First-principles data

Q: What does r²SCAN-L give for Ir12SnGe3 [P-42m] (remark: doubtful: it includes the strain energy of another functional's geometry)?
A: The mixing energy relative to Ir3Ge and Ir3Sn in the I4/mcm structure is 18.61 meV atom⁻¹.

Q: What does hybrid DFT (HSE06) give for a substitutional Te impurity at the Ge site in ilmenite-type zinc metagermanate [R-3] (1 in every 8 substituted)?
A: The energy of substitution is 4.45 eV.

Task: estimate the DFT (r2SCAN) result for a slab cut parallel to the (10-10) plane of Hf6Sb2As (~13 Å thick, indexed on the ordered crystal's axes, outermost Hf replaced by Nb).
Answer: D(E) averaged from about 0.2 eV below to about 0.2 eV above E_F 0.653 states/eV per atom

Task: estimate the DFT-LDA result for neutral antisite Si on the Fe sublattice (14-fold site) in Fe5Al2Si [Fmmm] (32-atom supercell) (remark: doubtful: the average over energy may be far from the value at the Fermi level itself, and can even change the other way).
Answer: D(E) averaged from about 0.4 eV below to about 0.4 eV above E_F 0.879 states/eV per atom